compound  case  method  remark  result
freestanding (010)-oriented ZrO2 thin film 4 cation layers thick, cut from the ferroelectric orthorhombic Pca2_1 phase  polar axis c, with 2 × (O replaced by 2 F) on each face per 27 Å² cell  r2SCAN on r2SCAN+rVV10 geometries  not checked against measurements; the bare film is only metastable; it may have no barrier to the lower form; only metastable  oxygen-to-fluorine substitution energy of the bare film per O replaced by 2 F (reactant HF, byproduct H2O, negative if favorable) -2.485 eV
a free-standing (011) film of 8 cation layers cut from polar orthorhombic (Pca21) Hf0.5Zr0.5O2  polar axis c, Hf and Zr in alternate planes, with 3 H2O taken up on each face per 37 Å² cell  PBEsol on r2SCAN+rVV10 geometries  the same calculation in r2SCAN+rVV10 missed its lab check; includes the effect of the field from its faces' net charge; the bare film is only metastable  energy of adsorption on the initially bare film, per H2O (negative when energetically favoured) -1.346 eV
a free-standing (011) film of 8 cation layers cut from polar orthorhombic (Pca21) HfO2  polar axis c, at -1.5% biaxial strain, with 1 × (OH⁻ added on the positive face and H⁺ added on the negative face) per 36 Å² cell  r2SCAN+rVV10  not checked against measurements; the bare film is only metastable  E_ads per charge pair put on the faces of the bare film by taking up H2O (negative if favourable) -3.958 eV
unsupported (001) nanosheet of 6 cation layers taken from the θ polymorph of Al2O3 (C2/m)  indexed on a 11.8 × 2.9 × 5.6 Å cell, 2×1 cell, with 1 NH3 taken up on each face per 34 Å² cell  r2SCAN+rVV10  not checked against measurements  energy of adsorption on the initially bare film, per NH3 (negative when energetically favoured) -2.055 eV